* Zr3Rh2IrGa3 [P-62m]: r2SCAN meta-GGA V/N 17 Å³ per atom
* La4AsTeSe2 [P2/m]: r2SCAN+rVV10 La 5d orbital occupancy per atom 2.1, La 4f orbital occupancy per atom 0.2, occupied La 4f band centre relative to EF -2.25 eV, As 4s orbital occupancy per atom 1.5, occupied As 4s band centre relative to EF -10.66 eV, As 4p orbital occupancy per atom 3.7
* Ca2ZnRhO6 [P21/c, monoclinic]: r2SCAN meta-GGA dE_g/dP -5.2 meV/GPa, computed band gap volume deformation potential 0.79 eV, computed change in the smallest direct energy gap per unit volumetric strain 0.79 eV, logarithmic derivative of the magnetic moment with respect to volume 0.20, bulk modulus B 151 GPa
* In3SnSe4 [I4/mmm, tetragonal]: r2SCAN+rVV10 average net Bader charge per In atom 0.88 e, average net Bader charge per Sn atom 0.93 e, average net Bader charge per Se atom -0.89 e
* BaLaAg4 [Pmmm, orthorhombic]: r2SCAN meta-GGA hyperbolic spectral bandwidth Δ(ħω) 0.00 eV, average interband contribution to Im(ε) in the 800–2500 nm range 30
* Ba2Ag2ZnO2Se2 [I4/mmm, tetragonal]: r2SCAN meta-GGA Ag 4d orbital occupancy per atom 9.9, Ag 4d-band center vs. VBM (occupied states) -3.73 eV, Ba 5p orbital occupancy per atom 5.9, Ba 5p-band center vs. VBM (occupied states) -11.84 eV, Zn 3d orbital occupancy per atom 9.9, Zn 3d-band center vs. VBM (occupied states) -6.11 eV
* α-LiNH2 [I-4, tetragonal]: r2SCAN meta-GGA mean Li Bader volume 3.2 Å³, mean N Bader volume 19.6 Å³, mean H Bader volume 4.2 Å³
* FrNbTe3 [P63mc, hexagonal]: r2SCAN+rVV10 Nb–Te nearest-neighbor distance 2.71 angstrom, Fr–Te nearest-neighbor distance 3.96 angstrom